Calculations on the Al impurity on the (0001) surface of Ru [#194] (unreconstructed vicinal (01-19) surface, close-packed A-type step (square microfacet), alternating A and B steps, average terrace width 10.5 Å, one Al per 8.1 Å of step length) with r2SCAN+rVV10 on rescaled PBEsol geometries (remark: not checked against measurements) yield a step-edge binding energy E_b (most favourable terrace site to most favourable step site, positive for attraction to the step) of 0.12 eV, a step energy change Δβ per unit length (Al moved from terrace to step) of -15 meV/Å, a log₁₀(θ_step/θ_terrace) for the most favorable step and terrace sites in the dilute Boltzmann limit at 25 °C of 2.1, a log₁₀(θ_step/θ_terrace) for the most favorable step and terrace sites in the dilute Boltzmann limit at 200 °C of 1.3 and a log₁₀(θ_step/θ_terrace) for the most favorable step and terrace sites in the dilute Boltzmann limit at 400 °C of 0.9.
With RPBE//rev-vdW-DF2, we obtain for the surface step SiH2I(ads) → SiHI(ads) + H(ads) on CsCl-structured RuSi(110) with mixed Ru/Si termination an E_a from the adsorbed reactant of 0.82 eV.
With HSE06 on r2SCAN geometries, we obtain for an In atom (neighbours O at 2.06, 2.09, 2.11, 2.20 and 2.35 Å; nearest metal Ga at 2.92 Å; 2.33 Å from the defect) at an O vacancy (charge +1; the missing O was bonded to 2 In and 1 Ga; nearest metals Ga at 1.3 Å, In at 2.3 Å, In at 3.0 Å, Zn at 3.1 Å and Zn at 3.6 Å) in InGaZnO4 (amorphous, quench rate = 270 K/ps) (remark: not checked against measurements; a learned potential made the glass; it may ionize in a larger cell; this method's Ga and In couplings were 30 to 70% too small in two measured radicals; the isotropic part lacks core polarization; this form is never the stable one in HSE06) an isotropic ¹¹⁵In HFCC of 399 MHz, a principal hyperfine parameter A_ii of ¹¹⁵In (smallest in magnitude) of 385 MHz, a ¹¹⁵In A-tensor principal value (middle by absolute value) of 385 MHz and a ¹¹⁵In hyperfine interaction along the principal axis of strongest coupling of 427 MHz.
Calculations on BaCuP [#194] (at the r2SCAN equilibrium geometry) with r2SCAN+SOC yield a G/A (ballistic) across (0001) of 0.0488 ×10¹⁵ S/m², a G/A (ballistic) across (10-10) of 0.0788 ×10¹⁵ S/m², a G/A (ballistic) across (11-20) of 0.0788 ×10¹⁵ S/m² and a G/A (ballistic) across (10-11) of 0.0760 ×10¹⁵ S/m².
With HSE06 (partly with r2SCAN force constants) + T-matrix and Boltzmann transport, we obtain for hafnium on the gallium site in 3C-GaP (1×10²⁰ cm⁻³ of defects in the +1 charge state, neglecting phonon-carrier scattering) (remark: the same calculation in r2SCAN missed its lab check on dopants that give free carriers; the defect's scattering is probably a little low; from a small supercell, whose images affect the defect strongly) a κ_lat(200 K) of 45.6 W m-1 K-1, a κ_lat(400 K) of 25.9 W m-1 K-1 and a κ_lat(600 K) of 18.8 W m-1 K-1.
Calculations on the gas-phase reaction Pb(NEt2)4 → Pb(NEt2)3 + NEt2 with a collision-limit estimate on r2SCAN-D4//PBE0-D3(BJ) (remark: not checked against measurements; at the collision or kT/h limit) yield an upper bound on log10(k∞/s⁻¹) at 200 °C of 13.0, an upper bound on log10(k∞/s⁻¹) at 300 °C of 13.1 and an upper bound on log10(k∞/s⁻¹) at 400 °C of 13.1.
Calculations on solid Zn(tmeda)ICl (molecular crystal, sp. gr. C2/c, Z(primitive) = 4) with r2SCAN+rVV10//rev-vdW-DF2 (remark: the same calculation in rev-vdW-DF2 missed its lab check on differences between like compounds) yield an electronic energy change on sublimation (no vibrational terms) of 134.8 kJ/mol and a sublimation enthalpy at 298 K, estimated as the static lattice energy magnitude minus 2RT of 129.9 kJ/mol.
Calculations on nitrogen in an interstitial position paired with hydrogen in an interstitial position in monoclinic HfO2 [#14] (charge +2, C1 symmetry, local vibrational mode: the highest of 4, mainly a stretch of N-H) with DFT (r2SCAN) (remark: the structure may be metastable in r2SCAN) yield a 1D anharmonic fundamental frequency along this mode of 3079 1/cm, an anharmonic wavenumber of the first overtone of 5992 1/cm, an anharmonic fundamental frequency with H replaced by D of 2288 1/cm, an anharmonic H/D frequency ratio of 1.346 and a relative anharmonic shift from the harmonic wavenumber of -5.1 %.